DFT results

crystal & space group & system & theory & remark & result \\
\hline
RuNiAl2 & Fm-3m & - & PBE & - & density of states within about 0.4 eV of the Fermi energy 0.363 states/eV per atom \\
PbCdSeTe & R3m & gold-for-cadmium substitution, under -0.5% of biaxial strain in the (0001) plane, 14.3% Au & PBE & - & a-axis lattice constant 4.331 Å; lattice constant c 21.46 Å; doped-site bond distance d_avg, averaged over the 6 nearest neighbours 2.930 Å; change in average atomic volume -0.010 % \\
HfTiN2 & P4/mmm & (110) surface, 6.6 Å film & LDA & doubtful: it includes the strain energy of another functional's geometry & E_surf 1.79 J/m² \\
Mg2Zn2S3Se(11-20) slab & P3m1 & 7.9 Å film & WC & - & E_surf 0.55 J/m² \\